First-principles data

With r²SCAN, we obtain for bismuth niobate (BiNbO4) (C2/c) an electron band mass of 1.50 m0.
With r2SCAN+rVV10, we obtain for Tl3RhO3 (P21/m) a D(E_F) with spin-orbit interaction of 0.08 per eV per atom.
With r2SCAN+rVV10, we obtain for K5HBr4 (I4/mmm) an E_form of -1.62 eV/atom.
Calculations on Y8Ga3Te4Se (R-3m) with r2SCAN+rVV10 yield an unscreened Drude plasma energy of 1.99 eV, a lowest principal unscreened plasma frequency of 1.80 eV, a first (lowest) plasmon energy of 15.21 eV, a percentage of solar radiation absorbed by an opaque slab of 58 %, a luminous transmittance of a 10 nm thick film of 47 % and a hyperbolic spectral bandwidth Δ(ħω) of 0.00 eV.
With r2SCAN+U, we obtain for Li2NpSnBr8 (P-1) an average QTAIM charge of Li of 0.90 e, an average QTAIM charge of Np of 2.17 e, an average QTAIM charge of Sn of 1.23 e and an average QTAIM charge of Br of -0.65 e.
Calculations on Sr4AsSe2I (P2/m) with r2SCAN+rVV10 yield a distance between the nearest strontium and selenium atoms of 3.05 Å, a distance between the nearest strontium and arsenic atoms of 3.10 Å and a distance between the nearest strontium and iodine atoms of 3.29 Å.
Calculations on ZrTi4Ru5 (P4/mmm) with r²SCAN yield a plasma frequency ω_p of 4.37 eV, an RMS Fermi velocity of 6.78 ×10⁵ m/s, an electrical resistivity times electron MFP of 17.9 ×10⁻¹⁶ Ω m², a smallest principal plasma frequency of 4.06 eV, a largest principal value of ω_p of 4.52 eV and a resistivity–mean free path product along the best axis of 17.1 ×10⁻¹⁶ Ω m².
Calculations on Hf2TeS6 (C2/m) with r2SCAN+SOC yield a magnitude of the valence-band spin splitting of 0.00 meV, a valence-band spin-splitting coefficient α of 0.00 eV Å, a CB spin splitting of 0.00 meV and a spin-splitting parameter α of the conduction band of 0.00 eV Å.
With r2SCAN+SOC, we obtain for YAuO2 (R-3m) a magnitude of the valence-band spin splitting of 0.00 meV, a valence-band spin-splitting coefficient α of 0.00 eV Å, a CB spin splitting of 0.00 meV and a spin-splitting parameter α of the conduction band of 0.00 eV Å.
Calculations on Sr2NiRh3Ga4 (P-4m2) with r²SCAN yield an orbital-resolved DOS at E_F for Sr 4d (eV⁻¹ per Sr atom) of 0.30, an orbital-resolved DOS at E_F for Ni 3d (eV⁻¹ per Ni atom) of 0.27, an orbital-resolved DOS at E_F for Rh 4d (eV⁻¹ per Rh atom) of 0.38, an orbital-resolved DOS at E_F for Ga 4s (eV⁻¹ per Ga atom) of 0.057 and an orbital-resolved DOS at E_F for Ga 4p (eV⁻¹ per Ga atom) of 0.36.
With r2SCAN+U, we obtain for Cs2CeGe2O6 (R-3m) a volume per atom of 18.2 Å3/atom.
Calculations on K3PaU2As6 (C2/m) with r2SCAN+rVV10 yield an E(VB) − E(VB−1) in the spin channel of the valence-band maximum of 0.13 eV.